Computed values

RuF₂(ads) on RuAl(110) with Al/Ru termination
functional: rev-vdW-DF2
shortest bond from adsorbate Ru to surface Ru: 2.38 Å
shortest bond from adsorbate Ru to surface Al: 2.82 Å
shortest bond from adsorbate F to surface Al: 1.86 Å
Ru-F bond length within the adsorbate: 2.04 Å

Ru(Me-amd)2(CO)2 adsorbed on Ru(10-15) precovered with 5.9 CH3 per nm², 1.69 nm² cell, Me-amd: N,N'-dimethylacetamidinate
functional: rev-vdW-DF2
remark: the layer rearranges into a higher form than its reference, and a lower one may exist; the search may have missed a lower arrangement of the layer
shortest bond from adsorbate Ru to surface Ru: 2.95 Å
shortest bond from adsorbate N to surface Ru: 2.02 Å
shortest bond from adsorbate C to surface Ru: 2.01 Å
shortest bond from adsorbate O to surface Ru: 2.23 Å
longest Ru-N bond length within the adsorbate: 2.33 Å
longest C-N bond length within the adsorbate: 1.47 Å